Calculated properties

When Ta2VPt (space group Ama2) is calculated with PBE, the net magnetic moment is 0.1 μB per atom.
When orthorhombic B₇Li₅O₁₄Rb₂ (space group Ama2, No. 40) is calculated with r2SCAN, the net magnetic moment is 0.0 μB per atom.